Computed values

Task: estimate the rev-vdW-DF2 result for S4 Se2 Sn2 Zr1 (C2/m) ((001) in-plane biaxial strain of +3%).
Answer: volume 24.7 Å³ per atom

Task: estimate the r²SCAN result for ordered Hf0.5Ti0.5Cr2 (Pmma).
Answer: volume 13.9 Å³ per atom

Task: estimate the r²SCAN result for Hg2 Se2 Te5 Zn5 (R3m).
Answer: volume 28.8 Å³ per atom

Task: estimate the PET-OMat-S (machine-learned potential) result for Cu7 Ni3 (C2/m).
Answer: volume 11.4 Å³ per atom